Simulation summary

1. ordered InP0.25As0.25Sb0.5 in P3m1, (11-20) facet, d_slab = 11.0 Å: MS0 EA 4.0 eV
2. ordered Sn0.25Si0.25Ge0.5 in Imm2, (110) facet, 11.8-Å-thick slab passivated with hydrogen: r2SCAN EA 3.5 eV
3. ScSeCl, neutral Sc vacancy in a sheet, 36-atom cell: r2SCAN (remark: doubtful) EA 6.5 eV
4. CdI2 in P-3m1, ultrathin sheet, 1 ML: LDA EA 4.0 eV
5. RbAu2PSe4 in I222, (010) facet, d_slab = 12.0 Å: HSE06 EA 3.2 eV
6. CuI, ultrathin sheet: r2SCAN EA 2.3 eV
7. antifluorite Mg2Ge, (111) facet, d_slab = 14.7 Å: PBEsol EA 2.9 eV
8. ordered NaBr0.2I0.8 in I4/mmm, (001) facet, d_slab = 15.8 Å: PBEsol EA 2.3 eV